Computed values

When ordered CsSr₀.₅Ca₀.₅IBr₂ in No. 139 is calculated with MACE-MPA-0 (machine-learned potential) (remark: without LO-TO splitting), the top optical phonon is 192 cm⁻¹.